First-principles data

Experiment gives ZnSe (cubic, F-43m) an electron affinity of 4.09 eV. We ran GGA-PBEsol on the (10-10) surface of wurtzite ZnSe in P63mc (3.5 Å film) and found that its E_vac − E_CBM is 3.44 eV.
We ran GGA-PBEsol on an ordered Sr₀.₅Ba₀.₅H₂(101) slab in P4/mmm, tetragonal (14.1 Å film) and found that its E_vac − E_CBM is 2.94 eV.
When the (0001) surface of GaAlO3 in R-3 (8.8 Å film) is calculated with HSE06@PBE, the E_vac − E_CBM is 2.43 eV.
We ran GGA-PBE on an ordered Ge₀.₅Si₀.₅O₂(001) slab in C2, monoclinic (12.7 Å film) and found that its E_vac − E_CBM is 5.28 eV.
We ran GGA-PBEsol on a cubic Na₃PS₄(001) slab (17.3 Å film) and found that its E_vac − E_CBM is 3.39 eV.
We ran PBE+D3(BJ) on the (11-20) surface of In2AsSb in P3m1 (8.9 Å film) and found that its E_vac − E_CBM is 3.93 eV.
We ran r²SCAN on a 2D sheet of SnPt₂S₃Se₃ (remark: doubtful) and found that its E_vac − E_CBM is 4.56 eV.
We ran revTPSS on a zinc-blende Si₀.₅Ge₀.₅(110) slab (5.9 Å film, hydrogen-capped) and found that its E_vac − E_CBM is 3.27 eV.
When a 2D sheet of ordered MoSe₁.₂₅S₀.₇₅ in Cm, monoclinic (2 layers) is calculated with DFT-LDA (remark: doubtful), the E_vac − E_CBM is 4.31 eV.
When the (11-20) surface of GaAlB2N4 in P3m1 (4.3 Å film) is calculated with AM05, the E_vac − E_CBM is 3.33 eV.
We ran LAK on a CaGaGeH(11-20) slab in P3m1, trigonal (4.2 Å film) and found that its E_vac − E_CBM is 3.40 eV.
In experiments on Ga2O3 (C2/m), the electron affinity is 4 eV (approximate). We ran GGA-PBE on a corundum-type Ga₂O₃(0001) slab (6.8 Å film) and found that its E_vac − E_CBM is 4.23 eV.